Computed values

## RbKAu5 (R-3m)
r2SCAN meta-GGA results
average volume per atom: 27.6 A^3/atom

## NaCaBiI6 (P312)
vdW-DF-cx results
average volume per atom: 40.9 A^3/atom